With r2SCAN ΔSCF on r2SCAN+rVV10 geometries, we obtain for a C atom (bonded to 3 H and C) of intact adsorbed BuOH on dehydrated amorphous SiO$_2$ surface exposing strained silicon atoms and bearing 1.4 free OH groups per square nanometer (adsorbed at an areal density of 0.69/nm²) (remark: not checked against measurements; one small patch, and a learned potential made the glass; the surface is metastable, as it has a lower form) a core-level C 1s binding-energy shift (relative to C bonded to 3 H and C in gaseous BuOH) of 0.12 eV, an initial-state part of the C 1s shift (relative to C bonded to 3 H and C in gaseous BuOH) of 0.92 eV and a final-state (screening) part of the C 1s shift (relative to C bonded to 3 H and C in gaseous BuOH) of -0.80 eV. With r2SCAN ΔSCF on r2SCAN+rVV10 geometries, we obtain for a C atom (in C2H6Al; bonded to 3 H and Al) of reacted AlMe3 (split into C2H6Al (on Al and O) and CH3 (on Al)) on Al$_2$O$_3$ (amorphous, bare surface) (adsorbed at an areal density of 0.90/nm²) (remark: not checked against measurements; one small patch, and a learned potential made the glass; other products may be lower) a C 1s BE shift from the vapor-phase AlMe3 value for C with bonds to 3 H and Al of 0.31 eV, an initial-state C 1s CLS (ref.: C bonded to 3 H and Al in gas-phase TMA, AlMe3) of 1.05 eV and a final-state (screening) part of the C 1s shift (relative to C bonded to 3 H and Al in gaseous AlMe3) of -0.74 eV. Calculations on a C atom (in CH2O; bonded to 2 H and O, and to Ru of the surface) of the adsorbed product of the step OMe* → H2C=O* + H* (earlier: OMe is adsorbed alone) on clean Ru(0001) surface (adsorbed at an areal density of 0.99/nm²) with RPBE ΔSCF on r2SCAN+rVV10 geometries (remark: not checked against measurements; the product may have lower forms) yield a core-level C 1s binding-energy shift (relative to C bonded to 3 H and O in gaseous MeOH, after adding the adsorbate-free surface's work function) of -3.23 eV. With PBEsol ΔSCF on r2SCAN+rVV10 geometries, we obtain for a C atom (bonded to 2 H, O and C; one of 3 alike) of intact adsorbed (3-aminopropyl)triethoxysilane on hydroxylated monoclinic HfO$_2$($\bar{1}$11) surface (2.3 terminal OH/nm², 2.3 bridging OH/nm²) (adsorbed at an areal density of 0.76/nm²) (remark: not checked against measurements; partly dissociated, with a bond stretched by over 18%; a bond of the surface opens) a core-level C 1s binding-energy shift (relative to C bonded to 2 H, O and C in gaseous APTES) of -0.78 eV. With HSE06 ΔSCF on r2SCAN+rVV10 geometries, we obtain for a C atom (bonded to O and Mo; C-O 1.14 Å, C-Mo 2.11 Å; one of 2 alike) of intact adsorbed Mo(CO)6 on bare Si(100), with buckled dimers (p(2×2)) (coverage 0.85 per nm²) (remark: not checked against measurements; at best metastable, as a reacted form is lower; less sure, as electrons probably drifted into a level that the hole pulls down) a core-level C 1s binding-energy shift (relative to C bonded to O and Mo in gaseous hexacarbonylmolybdenum) of -0.92 eV. Calculations on a C atom (bonded to 2 H, C and S) of intact adsorbed BuSH on clean Mo(110) surface (adsorbed at an areal density of 0.89/nm²) with r2SCAN ΔSCF on r2SCAN+rVV10 geometries (remark: not checked against measurements; at best metastable, as a reacted form is lower) yield a core-level C 1s binding-energy shift (relative to C bonded to 2 H, C and S in gaseous BuSH, after adding the adsorbate-free surface's work function) of -1.54 eV, an initial-state part of the C 1s shift (relative to C bonded to 2 H, C and S in gaseous BuSH, after adding the adsorbate-free surface's work function) of 1.26 eV and a final-state (screening) part of the C 1s shift (relative to C bonded to 2 H, C and S in gaseous BuSH, after adding the adsorbate-free surface's work function) of -2.80 eV.